{"formula": "NbPt", "sg": "P4/mmm", "case": "neutral O interstitial, 32-atom cell, Nb-rich", "xc": "r2SCAN", "formation energy [eV]": -1.63}